DFT results

When a substitutional phosphorus impurity at the tellurium site (PTe) in Zn₄S₃Te (space group Amm2, #38) (1-in-4 replacement) is calculated with hybrid DFT (HSE06) (remark: doubtful: it includes the strain energy of another functional's geometry), the ΔE_sub is 1.18 eV.

We ran optPBE-vdW on the (110) surface of TmHg (space group Pm-3m) (5.2 Å film) and found that its density of states within about 0.2 eV of the Fermi energy is 4.062 states/eV per atom, its spin polarization near E_F is -81.79 % and its largest local magnetic moment (spin contribution) is 1.196 Bohr magnetons.

When a substitutional chlorine impurity at the oxygen site (Cl(O)) (4-fold site) in MgCuVO₄ (space group Cmcm, #63) (1-in-16 replacement) is calculated with r2SCAN+rVV10, the net magnetic moment of the simulation cell (spin only) is 1 Bohr magnetons and the largest local magnetic moment (spin contribution) is 0.750 Bohr magnetons.

We ran HISS on the (101̄1) face of MgBe₂N₂ (space group P3̄m1, #164) (9.1 Å thick layer) (remark: doubtful: it includes the strain energy of another functional's geometry) and found that its γ_surf is 1.24 J/m^2.

When Ca2PtAu (space group P4/mmm) is calculated with MACE-MPA-0 (machine-learned potential), the V/N is 22.6 A^3/atom.

When the (101) surface of RhPd5 (space group P4/mmm) (5.3 Å film) is calculated with hybrid DFT (HSE06) (remark: doubtful: it includes the strain energy of another functional's geometry), the γ_surf is 1.67 J/m^2.

We ran r2SCAN+D3(BJ) on a substitutional chlorine impurity at the selenium site (ClSe) (next to 2 Ta and 1 W) in TaWS₃Se (space group P1, #1) (1-in-4 replacement) and found that its density of states within about 0.4 eV of the Fermi energy is 0.339 states/eV per atom.

We ran vdW-DF-C09 on the (101̄0) face of ScZr₃Ru₄ (space group R3̄m, #166) (6.6 Å thick layer) and found that its density of states within about 0.2 eV of the Fermi energy is 0.769 states/eV per atom.

We ran OFR2 on MgYAgAu (space group I4/mmm) and found that its density of states within about 0.4 eV of the Fermi energy is 0.531 states/eV per atom and its E_mix (ref. MgYAu₂ and MgYAg₂, both P4/mmm) is -9.300 meV/atom.

We ran DFT-PBEsol on the (001) face of ZrCuGe (space group P4/nmm, #129) (6.7 Å thick layer) and found that its γ_surf is 2.09 J/m^2.

We ran hybrid DFT (HSE06) on La2FeAlO6 (space group I4/m) (remark: not the ground state) and found that its calculated largest gap near E_F is 3.589 eV, its calculated gap between the highest occupied and lowest unoccupied levels is 3.589 eV and its largest local magnetic moment (spin contribution) is 4.152 Bohr magnetons.

When Zn substituting for Cu in UAuCu4 (space group F-43m) (6.25% Zn) is calculated with DFT (LDA) (remark: not the ground state), the density of states within about 0.4 eV of the Fermi energy is 1.443 states/eV per atom, the spin polarization near E_F is 72.79 %, the net magnetic moment of the simulation cell (spin only) is 5.235 Bohr magnetons and the largest local magnetic moment (spin contribution) is 1.371 Bohr magnetons.

When the (100) face of BaCo₂B₂ (space group I4/mmm, #139) (12.6 Å thick layer) is calculated with r2SCAN+rVV10, the γ_surf is 2.06 J/m^2.

We ran DFT-PBEsol on the neutral oxygen vacancy (VO) (site 7 of 8) in Sc₂GeO₅ (space group C2/c, #15) (relative to the pure elements, supercell of 48 atoms) and found that its ΔE_f is 6.62 eV.

We ran DFT-PBEsol on the (001) face of Zr₂Nb₂C₃ (space group C2/m, #12) (16.0 Å thick layer) and found that its vacuum work function is 3.62 eV.

When BaSrNi2O6 (space group P-6m2) is calculated with TM, the calculated energy band gap is 1.35 eV.

We ran DFT (r2SCAN) on a neutral Ta vacancy in SrTaIr (space group P4/nmm) (24-atom cell, from the pure elements) and found that its ΔE_f is 2.61 eV.

We ran DFT (r2SCAN) on the (110) face of RbKNaSb (space group F4̄3m, #216) (8.6 Å thick layer) and found that its calculated energy band gap is 0.58 eV.

We ran hybrid DFT (HSE06) on CoPd₂Cu₃Sn₂ (space group Pmmm, #47) and found that its V/N is 14.5 A^3/atom.

We ran hybrid DFT (HSE06) on the (010) surface of NbCoGe (space group Pnma) (7.4 Å film) and found that its vacuum work function is 4.58 eV.

We ran HSE12s on the (10-10) surface of Au2Ag7 (space group P-62m) (13.7 Å film) (remark: doubtful: it includes the strain energy of another functional's geometry) and found that its γ_surf is 0.75 J/m^2.

We ran PBEsol+DMFT on Zr₆VTe₂ (space group P6̄2m, #189) and found that its max. long-lived d moment (PM state) is 0.264 Bohr magnetons and its highest instantaneous on-site magnetic moment of the d electrons is 1.928 Bohr magnetons.

When Nb₈RuAl₃C₄ (space group Imm2, #44) is calculated with hybrid DFT (HSE06), the ΔE_f is -0.62 eV per atom.

When a (001) film of WMoIrAg (about 10 Å thick (on the ordered crystal's own axes), with Nb for the outermost Mo) is calculated with PBEsol+DMFT, the max. long-lived d moment (PM state) is 0.216 Bohr magnetons, the highest instantaneous on-site magnetic moment of the d electrons is 1.797 Bohr magnetons and the quasiparticle mass enhancement is 1.098.